Simulation summary

r2SCAN+rVV10 predicts that an M-phase (P21/c) ZrO$_{2}$ (001) film with 6 layers of metal ions and vacuum on both sides (dopants in the second cation layer: 2 Sm for Zr and 1 O vacancy in a bare 2×1 cell of 54 Å²) (remark: not checked against measurements; includes a lasting rearrangement of the host) has an E$_{sol}$, Sm from bixbyite Sm$_{2}$O$_{3}$, monoclinic ZrO$_{2}$ given off of -0.211 eV per Sm and a doping-induced change in the vacuum level difference (dopant-side surface minus opposite surface) of -0.52 eV.